Computed values

Formula & Symmetry & Functional & Cell volume per atom [Å³ per atom] \\
\hline
tetragonal B2 Co2 Pr1 & I4/mmm & PBEsol & 12 \\
tetragonal Sb3 Y2 Zr1 & I4/mmm & r2SCAN & 28 \\
monoclinic Bi2 Po2 Se1 & C2/m & PET-MAD-S 1.6+D3(BJ) (machine-learned potential) & 33 \\
monoclinic In1 Se2 & C2/m & PET-OMat-S+D3(BJ) (machine-learned potential) & 26 \\
tetragonal Rh8 Ru1 & I4/mmm & PBEsol & 13 \\
monoclinic In1 Se3 Y1 & P2_1/m & r2SCAN & 31 \\
SrGa2S4 & I422 & MS1 & 24 \\
Y2Sc4InGaC2 & I4/mmm & r2SCAN+D3(BJ) & 20 \\